First-principles data

Rb2LaPaSe4 (space group P2/m) / r2SCAN+rVV10 / mean Bader charge (Rb): 0.78 e / mean Bader charge (La): 1.80 e / mean Bader charge (Pa): 1.94 e / mean Bader charge (Se): -1.33 e
Ni2MnTe3 (space group P21/m) / r2SCAN+rVV10 / bulk modulus: 32 GPa
MgCo6Ga6 (space group Immm) / r2SCAN with spin–orbit coupling / magnetic anisotropy constant: 0.93 MJ/m³ / magnetic anisotropy energy: 0.17 meV per magnetic atom / magnetic anisotropy field: 3.9 T / magnetic hardness parameter: 1.78 / bound on the energy product: 73 kJ/m³ / spin magnetisation: 0.61 T
Sr2ScGeS5 (space group Cmc21) / DFT-r2SCAN / nearest neighbours (Ge–S): 2.25 Å / nearest neighbours (Sc–S): 2.46 Å / nearest neighbours (Sr–S): 3.01 Å